Calculated properties

IrRh₃ (space group Pnnm) was studied in PBE, where its density equals 14.68 g/cm³, its energy above competing phases equals 21 meV/atom, its cohesive energy equals 6.12 eV/atom and its states at Fermi level equals 1.36 per eV per atom.
TaTeSe₄ (space group Cmc2₁) was studied in optB86b-vdW, where its net moment equals 0.00 μB per atom.
SnZnF₄ (space group P1̄) was studied in r2SCAN, where its net moment equals 0.00 μB per atom.
Within HSE06+D3, BeAl2As2I2 (space group P-421m) is found to have a volume of 25.4 Å³ per atom.
Within r2SCAN+rVV10, Ni3Ag2Ge (space group P-3) (remark: the magnetic order is undecided) is found to have a largest atomic moment of 0.08 μB, a magnetisation of 0.03 T, a size of the spin polarisation at Fermi level of 32 % and a lead of parallel spins over the best other order of 0.0 meV per magnetic atom.
Within VASP (RPBE), Pt₃Au on Pt(111) at a strain of −1.5%, a temperature of 62 °C and a pressure of 10000 Pa is found to have a lowest exchange energy with the second layer of 0.38 eV, a barrier of O + H of 1.27 eV, a barrier of OH + H of 0.66 eV and a log10 of the cleaning time in seconds of 4.53.
Sn₃Nb(100) surface (space group Cmce) was studied in r2SCAN+rVV10, where its surface energy equals 0.62 J/m².
OsHfSi (space group P6̄2m) was studied in r2SCAN, where its energy of formation equals -0.90 eV per atom.
Within r2SCAN+rVV10, ordered K₀.₅Na₁.₅ThP₂(0001) surface (space group P3̄m1) is found to have a surface energy of 0.11 J/m².
caesium nitrite(111) surface (space group P2₁/c) was studied in r2SCAN+rVV10, where its surface energy equals 0.26 J/m².
silver-doped SnSe with a dopant concentration of 10^16.3 cm⁻³, grown at 300 °C and anion share 1 was studied in VASP (PBEsol with hybrid band edges), where its log10 of the holes per cm³ equals 18.00, its acceptor level equals 0.00916 eV, its log10 of the compensating charge per cm³ equals 12.02, its log10 of the solubility per cm³ equals 18.27 and its supersaturation equals -0.250 eV.
Within r2SCAN, AlInSiSe₄ (space group I222) is found to have an electronic permittivity by r2SCAN of 5.67.
Within PBE, cubic scandium(III) nitride is found to have a net moment of 0.00 μB per atom.
In experiments on PdCaF4 (I4/mcm), the density is 4.59 g/cm³ (KBrF4 type, pycnometry). PdCaF₄ (space group I4/mcm) was studied in r2SCAN, where its density equals 4.59 g/cm³, its energy above competing phases equals 7 meV/atom and its cohesive energy equals 4.44 eV/atom.
Within r2SCAN solubility by mass action in a pair-diffusion simulation, diffused junction in Si (N_P = 2.35×10²⁰ cm⁻³ in a 35 nm starting layer, substrate N_B = 7×10¹⁷ cm⁻³, T_anneal = 1210 °C, t_anneal = 0.001 s) is found to have an active dopant at the surface of 21.8 10¹⁹ cm⁻³.
The (01-11) surface of Na3PtAu11Pb3 (space group P3m1) was studied in r2SCAN, where its surface energy equals 0.62 J/m².